Calculated properties

Formula & Case & Theory & Remark & Result \\
\hline
underdense amorphous InGaZnO₄ of density 4.75 g/cm³ & Ga atom (neighbours O at 1.84, 1.84, 1.85 and 1.85 Å; nearest metal Ga at 2.88 Å; 5.58 Å from the defect) at an O vacancy (charge +1; the missing O was bonded to 1 In, 1 Ga and 2 Zn; nearest metals Zn at 2.1 Å, Ga at 2.2 Å, In at 2.4 Å, Zn at 2.9 Å and Zn at 2.9 Å) & LAK on r2SCAN geometries & not checked against measurements; a learned potential made the glass; the isotropic part lacks core polarization; this form is never the stable one in HSE06 & isotropic ⁶⁹Ga hyperfine coupling 72.7 MHz; principal ⁶⁹Ga hyperfine value (smallest in size) 69.4 MHz; principal ⁶⁹Ga hyperfine value (middle in size) 69.5 MHz; principal ⁶⁹Ga hyperfine value (largest in size) 79.3 MHz \\
a-Ga₂O₃ & Ga atom (neighbours O at 1.87, 1.87 and 1.87 Å; H at 1.64 Å; nearest metal Ga at 3.09 Å; 1.64 Å from the defect) at an O vacancy holding one H (charge 0; as H on metal; the missing O was bonded to 3 Ga; nearest metals Ga at 1.8 Å, Ga at 2.2 Å, Ga at 2.2 Å, Ga at 3.0 Å and Ga at 3.2 Å) & LAK on r2SCAN geometries & not checked against measurements; a learned potential made the glass; the isotropic part lacks core polarization; this form is never the stable one in HSE06 & isotropic ⁶⁹Ga hyperfine coupling 1285 MHz; principal ⁶⁹Ga hyperfine value (smallest in size) 1250 MHz; principal ⁶⁹Ga hyperfine value (middle in size) 1252 MHz; principal ⁶⁹Ga hyperfine value (largest in size) 1353 MHz \\
amorphous Ga-Zn-O with Ga:Zn = 1:2 & Ga atom (neighbours O at 1.82, 1.83, 1.87 and 1.87 Å; nearest metal Zn at 2.95 Å; 4.27 Å from the defect) at an O vacancy (charge +1; the missing O was bonded to 1 Ga and 3 Zn; nearest metals Ga at 1.7 Å, Zn at 1.8 Å, Zn at 2.6 Å, Zn at 2.6 Å and Zn at 3.5 Å) & LAK on r2SCAN geometries & not checked against measurements; a learned potential made the glass; the isotropic part lacks core polarization; this form is never the stable one in HSE06 & isotropic ⁶⁹Ga hyperfine coupling 46.2 MHz; principal ⁶⁹Ga hyperfine value (smallest in size) 43.4 MHz; principal ⁶⁹Ga hyperfine value (middle in size) 43.9 MHz; principal ⁶⁹Ga hyperfine value (largest in size) 51.2 MHz \\
amorphous mixed oxide of indium, gallium and zinc in the atomic proportions 1:4:1 & Ga atom (neighbours O at 1.89, 1.89, 1.92, 2.01 and 2.02 Å; H at 2.14 Å; nearest metal Ga at 2.91 Å; 2.14 Å from the defect) at interstitial H (charge 0; as H on metal; nearest metals Zn at 2.0 Å, Ga at 2.1 Å, Ga at 2.6 Å, Ga at 2.9 Å and Ga at 3.2 Å) & HSE06 on r2SCAN geometries & a learned potential made the glass; this method's Ga and In couplings were 30 to 70% too small in two measured radicals; the isotropic part lacks core polarization; this form is never the stable one in HSE06 & isotropic ⁶⁹Ga hyperfine coupling -100 MHz; principal ⁶⁹Ga hyperfine value (smallest in size) -93.0 MHz; principal ⁶⁹Ga hyperfine value (middle in size) -103 MHz; principal ⁶⁹Ga hyperfine value (largest in size) -104 MHz \\
amorphous Ga-Zn-O with Ga:Zn = 5:1 & Ga atom (neighbours O at 1.83, 1.89 and 1.90 Å; H at 1.57 Å; nearest metal Ga at 3.00 Å; 1.57 Å from the defect) at an O vacancy holding one H (charge 0; as H on metal; the missing O was bonded to 3 Ga; nearest metals Ga at 1.7 Å, Ga at 2.2 Å, Ga at 2.4 Å, Ga at 3.1 Å and Zn at 3.5 Å) & LAK on r2SCAN geometries & not checked against measurements; a learned potential made the glass; the isotropic part lacks core polarization; this form is never the stable one in HSE06 & isotropic ⁶⁹Ga hyperfine coupling -150 MHz; principal ⁶⁹Ga hyperfine value (smallest in size) -131 MHz; principal ⁶⁹Ga hyperfine value (middle in size) -157 MHz; principal ⁶⁹Ga hyperfine value (largest in size) -163 MHz \\
amorphous mixed oxide of indium, gallium and zinc in the atomic proportions 1:3:2 & Ga atom (neighbours O at 1.87, 1.88 and 1.89 Å; H at 1.56 Å; nearest metal Ga at 2.97 Å; 1.56 Å from the defect) at an O vacancy holding two H (charge +1; as two H on metals; the missing O was bonded to 1 In, 1 Ga and 2 Zn; nearest metals Ga at 1.7 Å, Zn at 1.9 Å, Zn at 2.3 Å, In at 2.8 Å and Zn at 3.5 Å) & DFT (r2SCAN) & a learned potential made the glass; this method's Ga and In couplings were 30 to 70% too small in two measured radicals; the isotropic part lacks core polarization; this form is never the stable one in HSE06 & isotropic ⁶⁹Ga hyperfine coupling 82.4 MHz; principal ⁶⁹Ga hyperfine value (smallest in size) 77.1 MHz; principal ⁶⁹Ga hyperfine value (middle in size) 78.6 MHz; principal ⁶⁹Ga hyperfine value (largest in size) 91.6 MHz \\
amorphous mixed oxide of indium, gallium and zinc in the atomic proportions 2:3:1 & Ga atom (neighbours O at 1.83, 1.83, 1.84 and 1.86 Å; nearest metal Ga at 2.84 Å; 4.58 Å from the defect) at an O vacancy (charge +1; the missing O was bonded to 1 In and 2 Ga; nearest metals Ga at 1.8 Å, In at 1.9 Å, Ga at 2.8 Å, Ga at 3.2 Å and Ga at 3.6 Å) & HSE06 on r2SCAN geometries & not checked against measurements; a learned potential made the glass; this method's Ga and In couplings were 30 to 70% too small in two measured radicals; the isotropic part lacks core polarization; this form is never the stable one in HSE06 & isotropic ⁶⁹Ga hyperfine coupling 25.3 MHz; principal ⁶⁹Ga hyperfine value (smallest in size) 23.6 MHz; principal ⁶⁹Ga hyperfine value (middle in size) 24.1 MHz; principal ⁶⁹Ga hyperfine value (largest in size) 28.1 MHz \\
amorphous Ga-Zn-O with Ga:Zn = 2:1 & metal with the most spin at an O vacancy holding one H (charge 0; with one electron trapped on metals) & HSE06 on r2SCAN geometries & not checked against measurements; a learned potential made the glass; this method's Ga and In couplings were 30 to 70% too small in two measured radicals; the isotropic part lacks core polarization; such forms are almost never the stable ones; some sites may ionize in a larger cell & isotropic ⁶⁹Ga hyperfine coupling (mean over 13 sites where that is Ga) 2247 MHz; isotropic ⁶⁹Ga hyperfine coupling (lowest of 13 sites where that is Ga) 1052 MHz; isotropic ⁶⁹Ga hyperfine coupling (highest of 13 sites where that is Ga) 3865 MHz; scatter (1σ) of the isotropic ⁶⁹Ga hyperfine coupling (over 13 sites where that is Ga) 962 MHz \\
amorphous In-Ga-O with In:Ga = 1:5 & Ga atom (neighbours O at 1.83, 1.84 and 1.93 Å; H at 1.63 Å; nearest metal In at 2.93 Å; 1.63 Å from the defect) at an O vacancy holding one H (charge 0; as H on metal; the missing O was bonded to 1 In and 2 Ga; nearest metals In at 1.9 Å, Ga at 2.0 Å, Ga at 2.3 Å, Ga at 3.2 Å and Ga at 3.6 Å) & LAK on r2SCAN geometries & not checked against measurements; a learned potential made the glass; the isotropic part lacks core polarization; this form is never the stable one in HSE06 & isotropic ⁶⁹Ga hyperfine coupling 458 MHz; principal ⁶⁹Ga hyperfine value (smallest in size) 431 MHz; principal ⁶⁹Ga hyperfine value (middle in size) 432 MHz; principal ⁶⁹Ga hyperfine value (largest in size) 510 MHz \\
amorphous mixed oxide of indium, gallium and zinc in the atomic proportions 3:2:1 & Ga atom (neighbours O at 1.84, 1.84 and 1.88 Å; nearest metal Ga at 3.03 Å; 1.98 Å from the defect) with the most spin in its sphere at an O vacancy (charge +1; the missing O was bonded to 2 In, 1 Ga and 1 Zn; nearest metals Ga at 2.0 Å, Zn at 2.5 Å, In at 2.7 Å, In at 3.1 Å and In at 3.6 Å) & LAK on r2SCAN geometries & not checked against measurements; a learned potential made the glass; it may ionize in a larger cell; the isotropic part lacks core polarization; this form is never the stable one in HSE06 & isotropic ⁶⁹Ga hyperfine coupling 2034 MHz; principal ⁶⁹Ga hyperfine value (smallest in size) 1969 MHz; principal ⁶⁹Ga hyperfine value (middle in size) 1971 MHz; principal ⁶⁹Ga hyperfine value (largest in size) 2163 MHz \\
amorphous Ga-Zn-O with Ga:Zn = 1:1 & Ga atom (neighbours O at 1.80, 1.83 and 1.87 Å; nearest metal Zn at 2.65 Å; 1.49 Å from the defect) with the most spin in its sphere at an O vacancy (charge +1; the missing O was bonded to 1 Ga and 2 Zn; nearest metals Ga at 1.5 Å, Zn at 2.1 Å, Zn at 2.2 Å, Ga at 2.9 Å and Ga at 3.2 Å) & LAK on r2SCAN geometries & not checked against measurements; a learned potential made the glass; the isotropic part lacks core polarization; this form is never the stable one in HSE06 & isotropic ⁶⁹Ga hyperfine coupling 1123 MHz; principal ⁶⁹Ga hyperfine value (smallest in size) 1058 MHz; principal ⁶⁹Ga hyperfine value (middle in size) 1065 MHz; principal ⁶⁹Ga hyperfine value (largest in size) 1246 MHz \\
amorphous mixed oxide of indium, gallium and zinc in the atomic proportions 1:3:6 & Ga atom (neighbours O at 1.80, 1.85, 1.85 and 1.88 Å; nearest metal Zn at 2.94 Å; 2.54 Å from the defect) at interstitial H (charge 0; as H on metal; nearest metals Zn at 1.7 Å, Zn at 1.7 Å, Ga at 2.5 Å, Zn at 2.9 Å and In at 3.4 Å) & LAK on r2SCAN geometries & a learned potential made the glass; the structure isn't a minimum in HSE06; the isotropic part lacks core polarization; this form is never the stable one in HSE06 & isotropic ⁶⁹Ga hyperfine coupling -34.7 MHz; principal ⁶⁹Ga hyperfine value (smallest in size) -33.8 MHz; principal ⁶⁹Ga hyperfine value (middle in size) -34.7 MHz; principal ⁶⁹Ga hyperfine value (largest in size) -35.6 MHz \\
amorphous mixed oxide of indium, gallium and zinc in the atomic proportions 1:2:1 & Ga atom (neighbours O at 1.88, 1.89 and 1.91 Å; nearest metal Zn at 2.82 Å; 1.59 Å from the defect) with the most spin in its sphere at an O vacancy (charge +1; the missing O was bonded to 1 In and 2 Ga; nearest metals Ga at 1.6 Å, Ga at 2.8 Å, In at 2.8 Å, In at 2.9 Å and Zn at 3.2 Å) & HSE06 on r2SCAN geometries & not checked against measurements; a learned potential made the glass; this method's Ga and In couplings were 30 to 70% too small in two measured radicals; the isotropic part lacks core polarization; this form is never the stable one in HSE06 & isotropic ⁶⁹Ga hyperfine coupling 3281 MHz; principal ⁶⁹Ga hyperfine value (smallest in size) 3199 MHz; principal ⁶⁹Ga hyperfine value (middle in size) 3202 MHz; principal ⁶⁹Ga hyperfine value (largest in size) 3441 MHz \\
amorphous mixed oxide of indium, gallium and zinc in the atomic proportions 2:1:3 & Ga atom (neighbours O at 1.80, 1.85 and 1.89 Å; nearest metal Zn at 2.73 Å; 2.25 Å from the defect) with the most spin in its sphere at an O vacancy holding one H (charge 0; as H on metal; the missing O was bonded to 2 In, 1 Ga and 1 Zn; nearest metals Zn at 2.1 Å, In at 2.2 Å, In at 2.2 Å, Ga at 2.2 Å and Zn at 3.4 Å) & DFT (r2SCAN) & not checked against measurements; a learned potential made the glass; this method's Ga and In couplings were 30 to 70% too small in two measured radicals; the isotropic part lacks core polarization; this form is never the stable one in HSE06 & isotropic ⁶⁹Ga hyperfine coupling 969 MHz; principal ⁶⁹Ga hyperfine value (smallest in size) 909 MHz; principal ⁶⁹Ga hyperfine value (middle in size) 912 MHz; principal ⁶⁹Ga hyperfine value (largest in size) 1087 MHz \\
amorphous In-Ga-Zn oxide (In:Ga:Zn = 2:1:2) & Ga atom (neighbours O at 1.84, 1.85 and 1.89 Å; nearest metal Zn at 3.09 Å; 1.8 Å from the defect) with the most spin in its sphere at an O vacancy (charge +1; the missing O was bonded to 2 In, 1 Ga and 1 Zn; nearest metals Ga at 1.8 Å, Zn at 1.9 Å, In at 2.7 Å, In at 2.7 Å and Zn at 3.3 Å) & HSE06 on r2SCAN geometries & not checked against measurements; a learned potential made the glass; this method's Ga and In couplings were 30 to 70% too small in two measured radicals; the isotropic part lacks core polarization; this form is never the stable one in HSE06 & isotropic ⁶⁹Ga hyperfine coupling 964 MHz; principal ⁶⁹Ga hyperfine value (smallest in size) 914 MHz; principal ⁶⁹Ga hyperfine value (middle in size) 915 MHz; principal ⁶⁹Ga hyperfine value (largest in size) 1063 MHz \\
amorphous mixed oxide of indium, gallium and zinc in the atomic proportions 1:1:2 & Ga atom (neighbours O at 1.81, 1.86 and 1.87 Å; nearest metal Ga at 2.88 Å; 1.53 Å from the defect) with the most spin in its sphere at an O vacancy (charge +1; the missing O was bonded to 2 Ga and 1 Zn; nearest metals Ga at 1.5 Å, Ga at 1.8 Å, Zn at 2.0 Å, In at 3.2 Å and Zn at 3.2 Å) & DFT (r2SCAN) & not checked against measurements; a learned potential made the glass; the structure isn't a minimum in HSE06; this method's Ga and In couplings were 30 to 70% too small in two measured radicals; the isotropic part lacks core polarization; this form is never the stable one in HSE06 & isotropic ⁶⁹Ga hyperfine coupling 1151 MHz; principal ⁶⁹Ga hyperfine value (smallest in size) 1082 MHz; principal ⁶⁹Ga hyperfine value (middle in size) 1083 MHz; principal ⁶⁹Ga hyperfine value (largest in size) 1288 MHz \\